Computed values

r2SCAN predicts that LaCo2SiN (Cmcm) has a mean atomic volume of 14.0 Å^3/atom.